According to r2SCAN meta-GGA, LaYAg3 (Cmcm) has a mean Bader charge (La) of 1.48 e, a mean Bader charge (Y) of 1.57 e and a mean Bader charge (Ag) of -1.01 e.